DFT results

Crystal, Symmetry, Method, Remark, Formation energy referenced to the Fm-3m phases of SrPo and SrS [meV atom⁻¹]
Sr4Po3S, Pm-3m, HSE, doubtful: the cell and its end members may not have kept one structure, 101.4